Q: What does r²SCAN give for Sn2Pd2Sr (space group C2/m)?
A: The mean Sr Bader volume is 20.1 Å³, the mean Pd Bader volume is 23.6 Å³ and the mean Sn Bader volume is 26.1 Å³.

Q: What does r²SCAN give for BaZnPb (space group P63/mmc)?
A: The imaginary dielectric function ε2 (interband only) at 0.5 eV is 14, the imaginary dielectric function ε2 (interband only) at 0.75 eV is 14, the imaginary dielectric function ε2 (interband only) at 1 eV is 18, the imaginary dielectric function ε2 (interband only) at 1.25 eV is 33, the imaginary dielectric function ε2 (interband only) at 1.5 eV is 30 and the imaginary dielectric function ε2 (interband only) at 2 eV is 12.